| Compound | Symmetry | Case | experiment | Theory | Remark | Result |
|---|---|---|---|---|---|---|
| Cu3Ga3Se2Te4 | Cc | neutral Te-on-Se antisite (site 2 of 2), 24-atom cell, from the pure elements | - | r2SCAN | - | formation energy E_f 0.42 eV |
| tetragonal NbRh₂Zn | I4/mmm | - | - | HSE06 | - | calculated electronic band gap 0.00 eV |
| tetragonal ordered CdS₀.₂Te₀.₈ | I4/m | - | - | r2SCAN | - | calculated electronic band gap 0.00 eV |
| cubic IrBiSe | P2₁3 | (001)-oriented surface, 12.6 Å film | - | mTASK | - | electron affinity χ 3.91 eV |
| tetragonal Cs₂IrClBr₅ | I4mm | (100)-oriented surface, 7.4 Å film | - | r2SCAN | - | mean nearest-neighbour (NN) spacing 2.705 Å; extent of the slab's atomic coordinates along the surface normal 7.062 Å; shortest interatomic distance 2.350 Å |
| SnO | - | N substituting for O in a sheet, 5.56% N | - | PBEsol | - | density of states within about 0.4 eV of the Fermi energy 0.159 states/eV per atom |
| tetragonal LaScAl₂ | P4/mmm | (110)-oriented surface, 5.0 Å film | - | LDA | - | calculated electronic band gap 0.00 eV |
| rhombohedral RbCrC₂O₆ | R3̄ | substitutional boron impurity at the carbon site, 1 in 8 | - | evGW@r2SCAN | - | calculated largest spacing between adjacent energy levels near the Fermi level 3.069 eV; calculated energy of the lowest unoccupied state relative to the highest occupied state 2.520 eV |
| monoclinic mercury monoxide | C2/c | neutral vacancy on the mercury sublattice, 36-atom cell | undoped HgO (montroydite, Pnma): band gap = 1.9 eV | HISS+SOC | - | calculated largest spacing between adjacent energy levels near the Fermi level 2.365 eV; calculated energy of the lowest unoccupied state relative to the highest occupied state 2.365 eV |
| tetragonal Mg₂RuPt₉ | P4/mmm | substitutional silver impurity at the platinum site (site 3 of 4), 1 in 18 | - | OFR2 | doubtful: it includes the strain energy of another functional's geometry | substitution energy 0.62 eV |
| Be2BO3F | R-3c | Sn substituting for B, 1 in 6 | - | PBEsol | doubtful: two programs disagree under PBEsol | maximum atom-resolved spin moment 0.133 Bohr magnetons |
| congolite (Fe-Cl boracite) | - | neutral vacancy on the boron sublattice (site 3 of 3), 48-atom cell | - | r2SCAN+rVV10 | - | M_tot per cell 27 Bohr magnetons; maximum atom-resolved spin moment 3.712 Bohr magnetons |